First-principles data

With HSE06 on r²SCAN geometries, we obtain for an O atom (of a hydroxyl; neighbours Ga at 1.94 Å (which has 4 O), In at 2.29 Å (5 O), In at 2.59 Å (6 O); H at 0.976 Å; 0.98 Å from the defect) at an O vacancy holding two H (charge +2; as one H on metal and a hydroxyl; the missing O was bonded to 2 In, 1 Ga and 1 Zn; nearest metals Ga at 1.9 Å, Zn at 2.1 Å, In at 2.3 Å, In at 2.5 Å and Zn at 3.3 Å) in amorphous InGaZnO$_4$ generated with a cooling rate of 3 K/ps (remark: such values missed their lab check; a learned potential made the glass; the sign means little, as η is near 1) a ¹⁷O quadrupole coupling C_Q (eQV_zz/h) of -5.67 MHz and an EFG asymmetry parameter η of 0.90.
With HSE06-D3(BJ)//r²SCAN+rVV10, we obtain for the reaction O-H* + (O)2AlMe* → (O)3Al* + CH4 (later ligand exchange; following O-H* + AlMe3 → O-AlMe2* + CH4 and then O-H* + O-AlMe2* → (O)2AlMe* + CH4; the grafted Al is bonded to two O and one OH of the surface) on amorphous SiO$_2$ surface bearing 4.1 OH groups per nm² (1.45 nm² supercell) (remark: not checked against measurements; one patch of a glass that a learned potential made) a reaction energy ΔE$_r$ to the isolated products of 0.12 eV.